Calculated properties

Crystal  Case  Functional  Remark  Result
a-InGaZnO4 at a low density of 5.24 g/cm³  O atom (bonded to 2 In, 1 Ga and 1 Zn; 3.63 Å from the defect) at an O vacancy holding one H (charge -1; as H on metal; the missing O was bonded to 1 In, 1 Ga and 1 Zn; nearest metals In at 1.5 Å, Ga at 1.7 Å, Zn at 1.9 Å, Zn at 3.4 Å and Zn at 3.4 Å)  r2SCAN meta-GGA  such values missed their lab check; a learned potential made the glass; metals trap two of the electrons, and in HSE06 such forms are almost never as stable as charge +1  ¹⁷O quadrupolar coupling constant C_Q 2.74 MHz; asymmetry parameter η of the electric field gradient tensor 0.32
interstitially incorporated Mo in amorphous Zn2SiO4  charge state 0, averaged over the lowest-energy site in each cell  DD-PBE0 on r²SCAN geometries  not checked against measurements; a learned potential made the glass; charge or spin leaves the guest in some cells; an electronic state is unsure  E_sol (ref. free Mo atom) -2.54 eV
gas-phase dissociative ionization e⁻ + SiH3(dmae) → SiH2(dmae) + H⁺ + 2 e⁻  dmae: 2-dimethylaminoethoxo  r²SCAN-D4//ωB97X-D3(BJ)  not checked against measurements  thermochemical onset at 0 K 17.21 eV
(111) face of bare copper  ordered monolayer of the phosphonic acid C11H25O3P (R-PO(OH)2 → RPO3H* + ½ H2, R = undecyl), molecular coverage 5.21 nm⁻², 2 per periodic cell  optB88-vdW on rev-vdW-DF2 geometries  not checked against measurements; noisy by about 0.05 eV  WF of the uncoated surface 5.09 eV
clean Ta-terminated θ-TaN(0001) surface with an adsorbed Ag_4 cluster  unreacted on the surface  DFT (PBEsol)  the same calculation in r2SCAN+rVV10 missed its lab check  energy of the heaped or upright form less the flat-lying form 1.17 eV
bare ruthenium(0001)  reaction Ru(tmm)(CO)3 → Ru(tmm)(CO)2* + CO* (Ru(tmm)(CO)3 = tricarbonyl(trimethylenemethane)ruthenium) at a full inhibitor layer of aniline (bound by aniline → C6H6N* + ½ H2; 1.9 per nm²), 1.57 nm² surface unit cell, gas-phase pressure of 10 Pa  transition-state theory on rev-vdW-DF2//r²SCAN+rVV10  not checked against measurements; with estimated vibrations  Arrhenius activation energy E_a with the adsorbed state as initial state, T = 250 °C 0.17 eV; log10 k_fwd (k_fwd in s⁻¹, adsorbed reactant) at 250 °C 11.5; log10 k_r (reverse reaction, k_r in s⁻¹) at 250 °C 9.2; log10 of the one-way (forward) rate per site in s⁻¹ at 250 °C, with no reverse reaction 4.2
CsCl-type OsSi  -  r²SCAN + SOC + Boltzmann transport  the same calculation in r2SCAN missed its lab check  carrier mean free path of the electrons at 295 K, as the ρλ product over the electron-phonon resistivity 33.1 nm; current-weighted average mean free path of electrons at 295 K 39.0 nm
formation of [Sr(NH2OH)(H2O)7]²⁺ from [Sr(H2O)9]²⁺ and NH2OH with release of 2 H2O in aqueous solution  ligand, in any protonation state: hydroxylamine  ωB97M-V/SMD//B3LYP-D4 with 12 explicit outer waters  this method missed its lab check; the method's mean absolute error on like measurements is 1.8 log units  log₁₀ K_bind (25 °C) 1.3; standard reaction Gibbs energy at 25 °C -7.5 kJ mol⁻¹
O⁺ fragment ion production via e⁻ + MoOI2 → MoI2 + O⁺ + 2e⁻ in the gas phase  -  CCSD(T)//ωB97X-D3(BJ)  not checked against measurements; some of this molecule's thresholds have a large triples correction  thermochemical onset at 0 K 20.23 eV
thermal ALD of Mo3Si on Si-terminated Mo3Si(110) from MoOCl4, then SiHCl3, then H2  doses: 10 Pa for 2 s then 100 Pa for 10 s then 100 Pa for 10 s, with 5 s purges  a mean-field microkinetic model on RPBE//rev-vdW-DF2 (worse than guessing on published processes)  this model missed its lab check; some by-products' volatility is assumed; saturation is unsure, as dense layers rebuild the surface; etching; that may be false, as this functional puts deposition too far uphill; etching may be this functional's error  net growth per cycle of molybdenum at a deposition temperature of 200 °C -2.6 atoms/nm²; net growth per cycle of silicon at a deposition temperature of 200 °C -0.86 atoms/nm²
atomic N on the Si-terminated TaSi2(10-12) surface  1.0 N atoms/nm², most stable site  rev-vdW-DF2  -  smallest of the three nitrogen vibration frequencies in the rigid-lattice approximation 359 cm⁻¹; median of the three nitrogen vibration frequencies in the rigid-lattice approximation 440 cm⁻¹; N local vibrational mode (LVM) frequency, highest of three, host frozen 692 cm⁻¹
bare tungsten(110)  reaction TaCl5 → TaCl4* + Cl* at a full inhibitor layer of butanethiol (bound by BuSH → C4H9* + S* + ½ H2; 2.7 per nm²), less one molecule per cell,, A = 1.48 nm² per cell  r²SCAN+rVV10  an unconfirmed saddle; the inhibitors move aside, over an unknown barrier  reacting Ta-Cl distance at the transition state 3.69 angstrom; reacting Ta-W distance at the transition state 2.73 angstrom; reacting Cl-W distance at the transition state 2.52 angstrom
fluorinated β-Ga2O3(010), with 2.9 terminal F and 8.7 bridging F per nm²  surface Ga atom (bonded to 5 O and F; 2.9 Å below the surface's top heavy atom; one of 4 alike)  HSE06 ΔSCF on r²SCAN+rVV10 geometries  its lab check passed, but had no case like this; the surface is metastable, as it has a lower form; its calibration, in a metal, may not carry over  Ga 2p3/2 core-electron binding energy (CEBE) relative to vacuum after calibration to a single measured line 1124.87 eV
polar orthorhombic (Pca21) Hf0.5Zr0.5O2 with Sc on 12.5% of the cation sites and compensating vacancies on 3.12% of the O sites  unstressed, one Hf14Zr14Sc4O62 SQS, uniform polarization inversion, SA-type oxygen displacement across the cation planes, Pbcm structure on the path  r²SCAN+rVV10  -  mean anion travel with respect to the cation sublattice 0.783 angstrom; effective charge per anion over the polarisation reversal path -2.01 e
[In(C10H8N2)(H2O)4]3+ (solvent: water)  octahedral, singlet, ligand bound by 2 ring N; ligand, in any protonation state: 2,2′-bipyridine  ωB97M-V/SMD//B3LYP-D4 with no outer waters  -  IAO-derived charge on the indium atom 1.66 e; intrinsic atomic orbital charge on the 2,2′-bipyridine ligand 0.56 e; mean IAO partial charge on the H₂O ligands 0.19 e; highest IAO charge on any H atom 0.448 e
Si-Si bond cleavage in Si(SiH3)2F-SiH3 (a cluster model of silicon) by HF2⁻ in aqueous solution  3 additional explicit water molecules, 1 M etchant, associative pathway, not the lowest path found  ωB97M-V/SMD//B3LYP-D4  this method missed its lab check; rough, as a constrained structure stands in for a saddle  maximum Gibbs energy rise from the reactants or any minimum to a later transition state at 25 °C 73.2 kJ mol⁻¹